First-principles data

| Formula | Functional | Remark | Result |
|---|---|---|---|
| cyclo[C(CH3)N(CH3)SiN(CH3)] adsorbed on Ru(10-11) | rev-vdW-DF2 | this method missed its lab check | reaction energy of formation from gaseous CH4, NH3, SiH4 and H2 0.99 eV |
| N(CH3)2 adsorbed on Rh(111) | RPBE//rev-vdW-DF2 | the same calculation in rev-vdW-DF2 missed its lab check | formation energy w.r.t. CH4(g) + NH3(g) + H2(g) 2.51 eV |